First-principles data

Within HSE06, Cs₂MgSnTe₄ (space group I4̄2m) is found to have a theoretical lowest direct band-gap energy E_dir of 2.295 eV.
As substituting for Te (site 2 of 2) in Cd4STe3 (space group Pmn21) (16.7% As) was studied in r2SCAN, where its lattice parameter a equals 8.738 Å, its lattice parameter b equals 7.826 Å, its cell parameter along the c axis equals 7.380 Å, its average distance from the dopant site to its 4 nearest neighbors equals 2.613 Å and its ΔV/V (per-atom volumes) equals -3.039 %.
Within SG4, N-site Se in Hf₂Zr₂CN (space group Cmmm) (1 out of 4) is found to have an electronic DOS in a window of about ±0.4 eV centered on the Fermi energy of 0.516 states/eV per atom.
Within r2SCAN, neutral interstitial Sr in Sr₄Bi₂Sb (space group I4̄2d) (28-atom supercell, referenced to the pure elements) is found to have a defect formation energy of 0.25 eV.
Within HISS+SOC, a (100)-oriented surface of ScZrTaO₆ (space group P4₂nm) (7.2 Å thick layer) is found to have a theoretical lowest direct band-gap energy E_dir of 5.959 eV.
TiW₂ (space group I4/mmm) was studied in PBEsol, where its electronic DOS in a window of about ±0.4 eV centered on the Fermi energy equals 0.956 states/eV per atom.
Within PBEsol, Mg₃SnSSe₃ (space group Cm) is found to have a formation energy of -1.05 eV/atom.
A neutral Ga-site vacancy in Sc₄Ru₂NiGa (space group R3̄m) (32-atom supercell, referenced to the pure elements) was studied in PET-OMat-S (machine-learned potential), where its defect formation energy equals 1.42 eV.
Within r2SCAN, a slab cut parallel to the (110) plane of La₂AgCu (~8 Å thick, outermost Ag replaced by Li) is found to have an electronic DOS in a window of about ±0.2 eV centered on the Fermi energy of 0.989 states/eV per atom.
A (100)-oriented surface of KAuTe₂ (space group P4/mbm) (12.1 Å thick layer) was studied in revTPSS, where its electron affinity χ equals 4.21 eV.
Within LDA, a slab cut parallel to the (110) plane of Co₄Cu (~12 Å thick ({210} of the parent cubic lattice)) is found to have a magnetic moment per atom of 1.30 Bohr magnetons per atom.
BaSrTiSnO6 (space group F-43m) was studied in PBEsol (remark: doubtful), where its hole effective mass m_h* harmonically averaged over directions equals 1.091 m₀.
The (100) surface of CaCuBi (space group P4/nmm) (11.3 Å film) was studied in r2SCAN, where its electronic DOS in a window of about ±0.2 eV centered on the Fermi energy equals 0.120 states/eV per atom.
A (001)-oriented surface of CaGa₂Al (space group Pnma) (5.6 Å thick layer) was studied in r2SCAN, where its average nearest-neighbor distance equals 2.691 Å, its vertical distance between the film's topmost and bottommost nuclei equals 3.885 Å and its closest atom–atom distance equals 2.546 Å.
Within HSE06, Te-site Bi in stannite-type Cu₂ZnSiTe₄ (1 out of 16) (remark: doubtful: it includes the strain energy of another functional's geometry) is found to have a substitution energy of 1.57 eV.
Ca-site In in a sheet of CaTlBr₃ (1 out of 6) was studied in HSE06, where its valence band maximum below the vacuum level equals 5.03 eV.
Within HSE06, a (112̄0)-oriented surface of Hf₂GaN (space group R3̄m) (4.8 Å thick layer) (remark: doubtful: it includes the strain energy of another functional's geometry) is found to have a γ_surf of 1.99 J m-2.
Within PBEsol, a (001)-oriented surface of ErCoSi₂ (space group Cmcm) (3.9 Å thick layer) is found to have a γ_surf of 1.71 J m-2.
The (010) surface of CeCoC2 (space group Cc) (5.2 Å film) was studied in SevenNet-0 (machine-learned potential), where its γ_surf equals 1.30 J m-2.
A (100)-oriented surface of Hf₂TaNbGe₂ (space group Immm) (7.6 Å thick layer) was studied in HSE06, where its electron work function equals 4.09 eV.
Within r²SCAN+rVV10, a (100)-oriented surface of VCr₇ (space group I4/mmm) (6.0 Å thick layer) is found to have a γ_surf of 3.94 J m-2.
CdZnS₂ (space group I4̄2d) was studied in vdW-DF-cx, where its theoretical band-gap energy equals 1.58 eV.
Within BEEF-vdW, a (100)-oriented surface of La₃PAs₂ (space group Immm) (8.6 Å thick layer) is found to have an electron affinity χ of 3.36 eV.
Ti₃MnPd₄ (space group P4/mmm) was studied in PBEsol, where its lattice parameter a equals 3.087 Å and its cell parameter along the c axis equals 12.09 Å.